{"formula": "Ti2Ta3V3", "sg": "Immm", "case": "at 20 GPa", "xc": "r2SCAN meta-GGA", "length of lattice vector a [Å]": 3.080, "lattice parameter b [Å]": 4.284, "unit cell dimension c [Å]": 17.68, "ρ [g/cm3]": 11.27, "mean distance to the closest neighbouring atom [Å]": 2.618, "smallest first-neighbour distance of vanadium [Å]": 2.598}
{"formula": "MnTlFrF5", "sg": "Pmmm", "xc": "HSE06 hybrid DFT", "ρ [g/cm3]": 5.521, "mean distance to the closest neighbouring atom [Å]": 2.209, "length of lattice vector a [Å]": 4.249, "lattice parameter b [Å]": 6.099, "unit cell dimension c [Å]": 6.701, "average of the 10 shortest interatomic distances from the Tl site [Å]": 3.041}